Computed values

Q: What does HSE06 on r²SCAN+rVV10 geometries give for a free-standing (100) slab of antipolar orthorhombic (Pbca) ZrO2 with 6 cation layers (reference cell for hkl: 10.1 × 5.3 × 5.1 Å, adsorbate loading per face: 3 H2O per 27 Å²) (remark: not checked against measurements)?
A: The E − E_ref (ref.: bulk monoclinic P21/c with isolated H2O at 0 K) is -33.1 meV per cation and the parent bulk phase energy with the monoclinic (P21/c) bulk set to zero is 55.1 meV per cation.

Q: What does r2SCAN give for the extrinsic stacking fault on (0001) in InAs (P63mc) (remark: not checked against measurements)?
A: The planar fault energy is -44.7 mJ/m² and the unrelaxed fault energy is -43.8 mJ/m².

Task: estimate the RPBE//r²SCAN+rVV10 result for the reaction Si3H8(g) → Si3H7* + H* (dissociative adsorption) at the two atoms of one dimer (bare Si and bare Si) on (2×1)-reconstructed Si(001) slab with the remaining surface sites capped by H atoms (periodic cell with a 2.36 nm² cross section) (remark: not checked against measurements).
Answer: E_ads before reaction (negative = bound) 0.19 eV and E(product) − E(separated reactants) -1.54 eV

Q: What does r2SCAN give for polar o-phase (Pca21) ZrO2 containing uncompensated O vacancies at a site concentration of 1.56% (Zr32O63 cell at zero stress, coherent polarization reversal via the tetragonal structure) (remark: the same calculation in r2SCAN+rVV10 missed its lab check; real films switch at far lower fields)?
A: The intrinsic E_c from the steepest slope of the path (forward) is 10.3 MV/cm and the backward intrinsic coercive field (maximum-slope estimate from the switching path) is 10.3 MV/cm.

Task: estimate the ωB97M-V//ωB97X-D3(BJ) result for the gas-phase reaction MoOCl4 + C6H5OH → MoO(OC6H5)Cl3 + HCl (second reactant: a molecular model of a phenolic hydroxyl; surface modeled: an oxidised carbon mask, or a resist) (remark: not checked against measurements).
Answer: activation enthalpy ΔH‡ at 298 K for the singlet pathway from isolated reactants 11.8 kJ mol⁻¹

Q: What does r2SCAN give for hexagonal Ru (P63/mmc) (under uniaxial tension along [10-11], all other stress components relaxed)?
A: The strain energy at 10.6% tensile strain is 168.9 meV atom⁻¹, the strain energy at 11.2% tensile strain is 182.5 meV atom⁻¹ and the strain energy at 12.5% tensile strain is 180.4 meV atom⁻¹.

Q: What does r²SCAN + SOC give for ZrCuGa (P63/mmc) (remark: not checked against measurements; the lattice has imaginary phonons at 295 K in one or more functionals)?
A: The ρλ along the a axis at constant λ is 12.1 ×10⁻¹⁶ Ω m², the resistivity–mean free path product for transport along c, constant-λ approximation is 9.07 ×10⁻¹⁶ Ω m² and the direction-averaged ρ₀λ product (constant mean free path approximation) is 10.9 ×10⁻¹⁶ Ω m².

Task: estimate the r2SCAN result for wurtzite GaN with In on 33.3% of the cation sites ((0001) film at -1% biaxial strain, one quasi-random Ga32In16N48 cell, single domain) (remark: not checked against measurements).
Answer: stress-form piezoelectric constant (e33) 0.78 C/m², stress-form piezoelectric constant (e31) -0.57 C/m², stress-form piezoelectric constant (e15) -0.39 C/m² and effective e31 of a clamped film -0.80 C/m²

Q: What does HISS give for a titanium substitutional on hafnium in ferroelectric orthorhombic HfO2 (μ_tot(q = -1) = 1 μB, μ_tot(q = -2) = 2 μB) (remark: such barriers missed their lab check, and real ones can be far lower)?
A: The classical thermal barrier for electron capture from the 1D configuration-coordinate model, starting charge state -1 is 0.01 eV and the Marcus activation energy for electron capture by the defect in charge state -1 is 0.01 eV.

Task: estimate the PBE0-D3(BJ) result for the gas-phase reaction Al(C2H5)2F → AlH(C2H5)F + C2H4 (remark: the same calculation in ωB97M-V missed its lab check).
Answer: enthalpy change for the reaction at 298 K 137.3 kJ mol⁻¹ and ΔS_rxn (298 K, 1 bar) 147 J/(mol K)

Q: What does HSE06 on r²SCAN geometries give for an O atom (bonded to 3 In and 1 Zn; to 3 In and 2 Zn without the defect; 3.04 Å from the defect) at interstitial H (charge +1; as a hydroxyl; nearest metals Zn at 2.4 Å, Zn at 2.4 Å, Zn at 2.5 Å, Zn at 2.9 Å and Zn at 2.9 Å) in amorphous In-Zn oxide (In:Zn = 1:3) (remark: such values missed their lab check; a learned potential made the glass)?
A: The ¹⁷O C_Q is 4.69 MHz.

Task: estimate the LAK result for an a-ZrO2 dielectric layer contacted on both sides by Pt(111) (interface ID: 2) (remark: one small model of the interface; run without spin; the same calculation in HSE06 failed its lab check on electron barriers).
Answer: hole barrier Φ_h (E_F to oxide VBM) 1.50 eV

Q: What does r²SCAN+rVV10//rev-vdW-DF2 give for CH2N_ads on molybdenum (111) (remark: the same calculation in rev-vdW-DF2 missed its lab check)?
A: The ΔE_form with CH4, NH3 and H2 gases as the energy reference is 0.39 eV.

Task: estimate the transition-state theory on ωB97M-V//PBE0-D3(BJ) with Lindemann falloff result for the gas-phase reaction Ti(N(CH3)2)2Cl2 → Ti(CH3NCH2)Cl2 + HN(CH3)2 (remark: this method missed its lab check on main-group rates; the saddle lies below the separated products).
Answer: log10 of the rate constant in s⁻¹ at 300 °C in 100 Pa of N2 -2.4

Q: What does B2GP-PLYP-D3(BJ)//ωB97X-D3(BJ) give for NbF2Cl2⁺ formation from gas-phase NbF3Cl2 (e⁻ + NbF3Cl2 → NbF2Cl2⁺ + F + 2e⁻) (remark: not checked against measurements)?
A: The thermochemical threshold at 0 K is 12.84 eV.

Task: estimate the scalar-relativistic r²SCAN result for the isolated neutral Zn–As diatomic system (screened-to-unscreened ratio of the internuclear potential, for the lowest state found) (remark: not checked against measurements).
Answer: screening function at r = 0.6 Å 0.0365, screening function at r = 0.7 Å 0.0249, screening function at r = 0.8 Å 0.0166, screening function at r = 0.9 Å 0.0108, screening function at r = 1 Å 0.00717 and screening function at r = 1.1 Å 0.00488

Q: What does ωB97M-V//ωB97X-D3(BJ) give for the gas-phase dissociative electron attachment e⁻ + InH(NEt2) → In(NEt2)⁻ + H (remark: not checked against measurements)?
A: The thermochemical threshold at 0 K is 1.01 eV.

Task: estimate the optB88-vdW//rev-vdW-DF2 result for SiCH3/MoSi2(110) (tetragonal phase, Mo/Si-terminated) (remark: the same calculation in rev-vdW-DF2 missed its lab check).
Answer: ΔE_form with CH4, SiH4 and H2 gases as the energy reference -0.45 eV

Task: estimate the LAK on r²SCAN geometries result for an In atom (bonded to 5 O; 3.88 Å from the defect) at an O vacancy holding two H (charge 0; as two H on metals; the missing O was bonded to 1 In, 1 Ga and 1 Zn; nearest metals Ga at 1.8 Å, Zn at 2.2 Å, In at 2.3 Å, Zn at 2.8 Å and Ga at 3.6 Å) in a-InGaZnO4 (remark: such values missed their lab check, which had only other elements; a learned potential made the glass; includes a lasting rearrangement of the glass).
Answer: C_Q(¹¹⁵In) -163 MHz

Q: What does RPBE ΔSCF on r²SCAN+rVV10 geometries give for an F atom (bonded to Ti of the surface) of reacted hexafluoroacetylacetone (enol) (split into C5H2F5O2 (on Ti) and F (on Ti)) on bare TiN(100) surface (adsorbate coverage of 0.86 per nm²) (remark: its lab check passed, but had no case like this; other products may be lower)?
A: The F 1s BE (vs. E_F, one-point calibration to experiment) is 683.83 eV.

Task: estimate the CCSD(T)//ωB97X-D3(BJ) result for the gas-phase dissociative ionization e⁻ + SiMe2(NHSiMe3) → SiMe2 + NHSiMe3⁺ (rearranged) + 2 e⁻ (remark: not checked against measurements).
Answer: thermochemical threshold at 0 K 9.40 eV

Task: estimate the a collision-limit estimate on ωB97M(2)//PBE0-D3(BJ) result for the gas-phase reaction GaCl2(OSiH3) → GaCl(OSiH3) + Cl (remark: not checked against measurements).
Answer: upper limit of log10 k∞ (k∞ in s⁻¹) at 200 °C -28.2, upper limit of log10 k∞ (k∞ in s⁻¹) at 300 °C -20.4 and upper limit of log10 k∞ (k∞ in s⁻¹) at 400 °C -14.8

Q: What does harmonic transition-state theory on rev-vdW-DF2 give for Ta(CH3)3* dissociation into Ta(CH3)2* + CH3* on the nitrogen-terminated (10-11) surface of ε-TaN (remark: this method missed its lab check on barriers)?
A: The log10(k_f/s⁻¹) at 200 °C is 10.4, the log10(k_f/s⁻¹) at 300 °C is 10.8, the log10(k_f/s⁻¹) at 400 °C is 11.1 and the log10 of the reverse rate constant in s⁻¹ at 300 °C, per site at unit coverages is 6.6.

Task: estimate the r2SCAN result for polar orthorhombic (Pca21) HfO2 with Ba on 3.12% of the cation sites and compensating vacancies on 1.56% of the O sites ((001) film at -2% biaxial strain, one quasi-random Hf31BaO63 cell, uniform polarization reversal with the polar and spacer layers swapping roles) (remark: not checked against measurements).
Answer: energy barrier for polarization reversal 99.3 meV per formula unit, total energy change on polarization reversal with the dopant configuration frozen 37.9 meV per formula unit and P_s = ΔP/2 along the c axis 53.8 μC cm⁻²

Task: estimate the ωB97M-V//r²SCAN+rVV10 result for the etch step *TiCl + *O + HF(g) + HF(g) → *TiCl-F + *O-H + HF(g) (HF splitting its H-F bond over TiCl and O, with a second HF as the proton's relay) on (110)-oriented rutile TiO2 whose chlorinated surface holds 2.6 terminal and 2.6 bridging Cl ligands per square nanometre (lateral cell area of 1.15 nm²) (remark: not checked against measurements; includes the strain of a crowded layer; other bonds change too; sensitive to the slab's thickness; the product isn't quite the equation's).
Answer: ΔE (separated reactants → separated products) -1.23 eV, ΔE_rxn (separated reactants → adsorbed products, before desorption) -1.79 eV and energy change on desorption of the gaseous product 0.56 eV

Task: estimate the HSE06 on r²SCAN+rVV10 geometries result for GaN, layered hexagonal structure, planar layers (constrained) (on a wurtzite-phase (0001) template at -1% epitaxial strain) (remark: not checked against measurements).
Answer: energy relative to the wz film 636.0 meV per formula unit

Q: What does BEEF-vdW on rescaled rev-vdW-DF2 geometries give for H absorbed interstitially just under the Al-terminated Al3Ta(110) surface (energetically most favourable site up to 2.15 Å into the slab, at 1.4 H atoms per square nanometre) (remark: the same calculation in rev-vdW-DF2 missed its lab check on pure metals)?
A: The ΔE_abs for ½ H2(g) → H(abs) (exothermic negative) is 0.65 eV and the energy relative to adsorbed H is 0.53 eV.

Task: estimate the transition-state theory on rev-vdW-DF2//r²SCAN+rVV10 result for the reaction O-[C3H9Si]* + HfCp2Cl2 → O-Hf(C5H5)2Cl* + [C3H9Si]Cl (HfCp2Cl2 = dichlorobis(cyclopentadienyl)hafnium) at a full inhibitor layer of (dimethylamino)trimethylsilane (bound by SiMe3(NMe2) + H* → SiC3H9* + C2H7N; 2.8 per nm²), less one molecule per cell, on a-SiO2 with a surface OH coverage of 4.1 per nm² (surface cell area 1.45 nm², p = 10 Pa) (remark: not checked against measurements; a higher saddle may lie on the way; one patch of a glass that a learned potential made; the slab has a lower form; with estimated vibrations).
Answer: lg(k/s⁻¹) for the reaction starting from the adsorbed state, 250 °C -18.1

Q: What does transition-state theory on rev-vdW-DF2//r²SCAN+rVV10 give for the reaction ethanedithiol → C2H5S2* + H* (by S-H scission; ethanedithiol = 1,2-ethanedithiol) on bare Cu(111) slab (surface cell area 0.88 nm², p = 10 Pa) (remark: this method missed its lab check on sticking probabilities; assumes that the H is carried off)?
A: The log10 of the net rate per site in s⁻¹ at 150 °C, ignoring competing reactions is 4.4, the log10 of the net rate per site in s⁻¹ at 250 °C, ignoring competing reactions is 4.4, the log10 of the net rate per site in s⁻¹ at 350 °C, ignoring competing reactions is 4.2 and the log10 of the net rate per site in s⁻¹ at 450 °C, ignoring competing reactions is 4.0.

Q: What does harmonic transition-state theory on RPBE//rev-vdW-DF2 give for the reaction TiCl* → Ti* + Cl* on Si/Ti-terminated C54-TiSi2(131) (axes a < b < c)?
A: The log10(k_f/s⁻¹) at 200 °C is 3.2, the log10(k_f/s⁻¹) at 300 °C is 4.8, the log10(k_f/s⁻¹) at 400 °C is 5.9 and the log10 of the reverse rate constant in s⁻¹ at 300 °C, per site at unit coverages is 10.0.

Task: estimate the CCSD(T)//ωB97X-D3(BJ) result for the gas-phase dissociative electron attachment e⁻ + PbH → Pb⁻ + H (remark: not checked against measurements).
Answer: thermochemical threshold at 0 K 1.40 eV

Q: What does B2GP-PLYP-D3(BJ)//ωB97X-D3(BJ) give for gaseous RhMeCl⁻ (triplet, anion of: chloro(methyl)rhodium) (remark: the singlet is spin-contaminated, so the true gap is probably about twice this)?
A: The electronic energy of the singlet state with respect to the triplet state is 0.36 eV.